Calculated properties

- cubic AgAl5S8 [#212], H interstitial defect: the study of a defect (r2SCAN, against HSE06's band edges) defect formation energy at mid-gap under the most favorable growth conditions 1.54 eV